Crystal & Space group & Case & Theory & Result & measured \\
\hline
OsYGe$_3$ & I4mm, tetragonal & - & rev-vdW-DF2 & lowest optical-branch frequency at the BZ center (negative for an imaginary mode) 82.44 cm-1 & - \\
beryllium monoxide (BeO) & I4/m, tetragonal & +4.5% biaxial strain in the (001) plane & r2SCAN & lowest optical-branch frequency at the BZ center (negative for an imaginary mode) 262.2 cm-1; isotropic average of the lattice thermal conductivity tensor at room temperature 44.05 W/m-K; in-plane (⊥ c) lattice thermal conductivity at room temperature 33.73 W/m-K; lattice thermal conductivity κ$_L$ along c at room temperature 64.71 W/m-K; average lattice thermal conductivity of the isotopically pure crystal at room temperature 44.12 W/m-K & unstrained BeO (P63mc): thermal conductivity 250 W/(m K) (substrate); unstrained BeO (bromellite, P63mc): thermal conductivity 370 W/(m K) (in the basal plane); unstrained BeO (wurtzite, P63mc): thermal conductivity 260 W/(m K) \\
Cd$_2$BeSeTe$_2$ & P3m1, trigonal & - & PBEsol & lowest optical-branch frequency at the BZ center (negative for an imaginary mode) 22.79 cm-1 & - \\
HfSc$_2$O$_2$ & Immm, orthorhombic & on the lattice of Sc2HfN2 & HSE06 & lowest optical-branch frequency at the BZ center (negative for an imaginary mode) 107.7 cm-1 & - \\
YPdAl2 & Cmcm & - & PBEsol & lowest optical-branch frequency at the BZ center (negative for an imaginary mode) 105.1 cm-1; λ 0.316; electron MFP at room temperature 6.922 nm & - \\
GeS2 & Pnnm & - & PBEsol & lowest optical-branch frequency at the BZ center (negative for an imaginary mode) -104.2 cm-1 & - \\
Ti2TaBi & P4/mmm & - & PET-OMat-S (machine-learned potential) & lowest optical-branch frequency at the BZ center (negative for an imaginary mode) 95.31 cm-1 & - \\
CdSnSeTe & Pm, monoclinic & on the lattice of SnGeSeTe & r2SCAN & lowest optical-branch frequency at the BZ center (negative for an imaginary mode) 37.17 cm-1 & - \\
Al$_2$Ga$_3$AsSb$_4$ & R3m, rhombohedral & -0.8% uniaxial strain along [0001] & PBEsol & lowest optical-branch frequency at the BZ center (negative for an imaginary mode) 32.47 cm-1 & - \\
ZrCa$_6$Se$_8$ & Fm-3m, cubic & - & PET-OMAD-S (machine-learned potential) & lowest optical-branch frequency at the BZ center (negative for an imaginary mode) 70.04 cm-1; isotropic average of the lattice thermal conductivity tensor at room temperature 3.865 W/m-K; average lattice thermal conductivity of the isotopically pure crystal at room temperature 3.974 W/m-K & - \\
RbCl2F & P4/mmm & -0.5% uniaxial strain along [100] & LDA & lowest optical-branch frequency at the BZ center (negative for an imaginary mode) 45.70 cm-1 & - \\
ZnBeSe$_2$ & P3m1, trigonal & -1.5% uniaxial strain along [0001] & PBEsol & lowest optical-branch frequency at the BZ center (negative for an imaginary mode) 70.57 cm-1; isotropic average of the lattice thermal conductivity tensor at room temperature 23.47 W/m-K; in-plane (⊥ c) lattice thermal conductivity at room temperature 25.73 W/m-K; lattice thermal conductivity κ$_L$ along c at room temperature 18.94 W/m-K; average lattice thermal conductivity of the isotopically pure crystal at room temperature 25.90 W/m-K & - \\